Calculated properties

formula & symmetry & theory & result & measured \\
\hline
perovskite HoScO$_3$ & - & r²SCAN & theoretical density 7.08 g/cm^3; decomposition energy ΔE$_d$ (compound minus competing phases) 21 meV atom⁻¹ & - \\
tetragonal K$_2$ReNCl$_4$ & P4mm & rev-vdW-DF2 & theoretical density 3.46 g/cm^3; decomposition energy ΔE$_d$ (compound minus competing phases) 63 meV atom⁻¹ & - \\
monoclinic LaPO$_4$ & - & r²SCAN & theoretical density 5.03 g/cm^3; decomposition energy ΔE$_d$ (compound minus competing phases) -179 meV atom⁻¹; energy of cohesion 6.41 eV per atom & density 5.08 g/cm³ (monazite, calculated from cell) \\
BaSb8 & P4/mmm & r²SCAN+rVV10 & theoretical density 6.47 g/cm^3; decomposition energy ΔE$_d$ (compound minus competing phases) 143 meV atom⁻¹; energy of cohesion 2.90 eV per atom; N(E$_F$) 0.48 per eV per atom & - \\